First-principles data

monoclinic ZnCu16NiGe6 (Pm, No. 6) by HSE06 => theoretical density 8.55 g/cm3, formation energy with respect to competing phases 23 meV per atom
cubic Ti3Si (Pm-3m, No. 221) by r2SCAN => theoretical density 4.59 g/cm3, formation energy with respect to competing phases 97 meV per atom, cohesive energy (E_coh) 5.12 eV atom⁻¹, total density of states (TDOS) at EF 0.84 per eV per atom